With r2SCAN meta-GGA, we obtain for Cu₅HgSn₂Te₄Se₄ (P2) an electron–phonon coupling constant times mean square phonon energy of 32 meV² and a r2SCAN logarithmically averaged phonon energy ħω_log of 9.0 meV. With r2SCAN meta-GGA, we obtain for Cu3Ti-type Cu₃Sn an electron–phonon coupling constant times mean square phonon energy of 61 meV² and a r2SCAN logarithmically averaged phonon energy ħω_log of 12.3 meV.